crystal, symmetry, system, theory, remark, result
rutile TiO2, P42/mnm, "+1.5% uniaxial strain along [001], other dimensions held", GGA-PBEsol, -, "energy relative to the unstrained cell 3.537 meV/atom; uniaxial stress, positive in tension 7.159 GPa"
In2GaAlO6, Cm, +2% biaxial strain in the (001) plane, DFT-LDA, -, calculated band gap 1.09 eV
ordered Mg0.5Zn0.5O, #156, uniaxial [0001] strain of -1.6%, GGA-PBE, -, volume 12.2 Å³/atom
germanium monosulfide, -, sheet, GGA-PBEsol, -, lattice constant a 3.735 Å; lattice constant b 4.033 Å; mean distance to the nearest neighbour 2.375 Å; height between the outermost atoms 2.422 Å
Ba2LaNbO6, #225, -, GW (G0W0 from PBE), -, calculated smallest direct gap 4.370 eV
ordered Hf0.75Zr0.25C, #123, -, GGA-PBEsol, -, density 11.34 g/cm³; mean distance to the nearest neighbour 2.302 Å; lattice constant a 3.268 Å; lattice constant c 9.246 Å; mean distance from the Zr site to its 6 nearest neighbours 2.317 Å
B4N3Sb, #187, -, PBE+D3(BJ), -, density 3.367 g/cm³; mean distance to the nearest neighbour 1.726 Å; lattice constant a 2.990 Å; lattice constant c 13.19 Å; mean distance from the Sb site to its 3 nearest neighbours 1.726 Å
ordered PbS0.2Te0.8, #139, under an applied pressure of 4 GPa, GGA-PBE, -, volume 31.2 Å³/atom
Zr2VN3, #12, "under biaxial strain of +2% in the (001) plane, other dimensions fixed", GGA-PBEsol, -, "density of states within about 0.4 eV of the Fermi level 0.450 states/eV per atom; largest spin moment on one atom 1.539 μB; energy relative to the unstrained cell 15.78 meV/atom; mean in-plane stress, positive in tension 11.33 GPa"
Ta5Ge3, #140, -, MS2, -, density of states within about 0.4 eV of the Fermi level 0.375 states/eV per atom
GeSi11, Cm, -0.8% biaxial strain in the (001) plane, r²SCAN, -, longest distance from Si to its first shell of neighbours 2.395 Å; strain normal to the (001) plane 0.484 %
Na2AgI3, P-3m1, +1.6% biaxial strain in the (0001) plane, SevenNet-0 (machine-learned potential), -, lowest optical phonon at the zone centre (negative if imaginary) -26.16 cm⁻¹
MoWAl, #107, -, LAK, -, volume 15.9 Å³/atom
H-lanthanum borate, -, uniaxial [001] strain of +2%, HSE, -, calculated smallest direct gap 6.481 eV
CuAlCr2Se6, #146, -, GGA-PBEsol, -, formation energy -0.45 eV/atom
ordered Si0.5Sn0.5, #166, -, WC, -, density of states within about 0.2 eV of the Fermi level 0.240 states/eV per atom
Cs3Mn2FeF9, #194, -, PBE+U, -, volume 17.5 Å³/atom
RuCoRh, #156, -, MACE-MPA-0 (machine-learned potential), -, volume 13.2 Å³/atom
PtMn, P4/mmm, -, LAK, -, net magnetic moment 0.00 μB/atom
ordered In0.75Al0.25P, #215, +1.2% equibiaxial strain in (001), SevenNet-0 (machine-learned potential), -, volume 25.2 Å³/atom
ordered MgSn0.5Si0.5O3, #146, uniaxial [0001] strain of +3%, GGA-PBEsol, doubtful, hole mass (harmonic mean over directions) 2.005 m_e
TaNbN2, P-6m2, +3.6% uniaxial strain along [1-100], GGA-PBEsol, -, "density of states within about 0.2 eV of the Fermi level 0.078 states/eV per atom; energy relative to the unstrained cell 22.50 meV/atom; uniaxial stress, positive in tension 19.13 GPa"
ordered ZnGe0.5Si0.5N2, #4, -, PET-OMat-S (machine-learned potential), -, volume 11.1 Å³/atom
ScTaGe4, #22, "+1.6% [100] uniaxial strain, lateral dimensions fixed", DFT-LDA, -, calculated band gap 0.00 eV